{"formula": "PdAg4Zn5(101)", "sg": "P4/mmm, No. 123", "case": "thickness t = 12.1 Å", "xc": "DFT (LDA)", "calculated band gap [eV]": 0.00}
{"formula": "MgIn2Bi", "sg": "P4/mmm, No. 123", "xc": "DFT-r2SCAN", "remark": "doubtful", "mean density of states in a window of roughly ±0.4 eV centred on EF [states/eV per atom]": 0.412}
{"formula": "delta′-dititanium nitride", "case": "substitutional Ge impurity at the Ti site, 1-in-20 replacement", "xc": "DFT-r2SCAN", "cell length a [Å]": 4.134, "lattice constant c [Å]": 8.899, "avg. dopant–NN distance (3 neighbors) [Å]": 2.436, "relative change in volume per atom [%]": 0.796}
{"formula": "Mg2Sc2Ag3", "sg": "R-3m, No. 166", "xc": "r²SCAN+SOC", "mean density of states in a window of roughly ±0.2 eV centred on EF [states/eV per atom]": 0.500}
{"formula": "K4ICl3", "sg": "Pm-3m, No. 221", "xc": "AM05", "hole effective mass (harmonic mean over directions) [mₑ]": 1.367, "Voigt–Reuss–Hill shear modulus [GPa]": 7.83, "E_Hill [GPa]": 19.71, "highest Gamma-point phonon wavenumber of the calculated cell [cm-1]": 163.3, "excess enthalpy over a mechanical mixture of Fm-3m KCl and Fm-3m KI [meV per atom]": 41.30, "Voigt-Reuss-Hill Poisson ratio ν_VRH": 0.258}
{"formula": "Bi3SbGe2O10", "sg": "P1", "xc": "DFT-r2SCAN", "electron effective mass [mₑ]": 0.53}
{"formula": "hcp iron", "sg": "P6_3/mmc, No. 194", "case": "Ir at a substitutional site, 1-in-36 replacement", "xc": "optPBE-vdW", "mean density of states in a window of roughly ±0.4 eV centred on EF [states/eV per atom]": 1.321, "largest on-site spin moment [μB]": 0.140}
{"formula": "Mg2YPt9", "sg": "P4/mmm, No. 123", "xc": "BLYP", "mean density of states in a window of roughly ±0.4 eV centred on EF [states/eV per atom]": 0.769}
{"formula": "AgCrTe2", "sg": "R-3m", "case": "(10-10) surface, 4.5 Å film", "xc": "DFT-HSE06", "E_vac − EF [eV]": 5.13}
{"formula": "Al2GeSe", "sg": "I-42d", "xc": "DFT (LDA)", "calculated band gap [eV]": 1.15}
{"formula": "MgV4S8(001)", "sg": "F-43m, No. 216", "case": "thickness t = 4.9 Å", "xc": "HLE16", "E_vac − EF [eV]": 7.35}
{"formula": "potassium μ-oxo-bis(pentachlororuthenate(IV))", "sg": "I4/mmm, No. 139", "case": "substitutional Ca impurity at the K site (12-fold site), 12.5% Ca doping", "xc": "DFT-r2SCAN", "cell spin magnetic moment [μB]": 1, "largest on-site spin moment [μB]": 0.869}